DFT results

crystal, space group, case, method, remark, result
TiNi4Al5, "P4/mmm, #123", -2% biaxial strain in the (001) plane, HSE06, -, calculated band gap E_g 0.00 eV
Mg2LaAu2Ga2, "R-3m, #166", -, r2SCAN, -, mean atomic volume 21.4 A^3/atom
K3VTe4, "I-43m, #217", -, HSE03, -, calculated E_g^dir 1.199 eV
HfZrV6Ge4, "Amm2, #38", -, PET-OMat-S (machine-learned potential), -, bulk modulus B_0 156 GPa
Mg2SnSe4, "I-42m, #121", -, PBEsol, -, Debye temperature from elastic constants 178.5 K
InAl5As5Sb, "Cm, #8", -, TASK, -, hole conductivity effective mass (directional harmonic mean) 0.279 m_e
BaBiSe2F, "P4/nmm, #129", -, r2SCAN, -, mean atomic volume 27.3 A^3/atom
InBi, "P-6m2, #187", +1% uniaxial strain along [0001], TM, doubtful: it relaxed to a cell whose proportions differ from the given one's by over 8%, D(E) averaged from about 0.2 eV below to about 0.2 eV above E_F 0.530 states/eV per atom; average electron speed at the Fermi level 10.88 10⁵ m/s; energy difference ΔE with respect to the unstrained lattice 0.563 meV atom⁻¹; applied uniaxial stress (σ > 0 for tension) 0.630 GPa
RuCo2NiSi2, "P3m1, #156", -, r2SCAN, doubtful, bulk modulus B_0 234 GPa
Cu4AgAl, "C2/m, #12", -, PET-OMAD-S (machine-learned potential), -, lowest zone-center optical phonon frequency (negative if imaginary) 105.5 1/cm
orthorhombic BaSiO3, -, -, PBEsol, -, mean atomic volume 15.8 A^3/atom
Zr6PtSn, "Pm-3, #200", -, PBEsol, without LO-TO splitting, highest optical phonon frequency at Γ 252 1/cm